compound & symmetry & theory & bulk modulus K [GPa] \\
\hline
lead oxide Pb$_{12}$O$_{17}$ & No. 1 & r²SCAN & 39 \\
FeRuGa$_{6}$ intermetallic & No. 65 & r²SCAN & 120 \\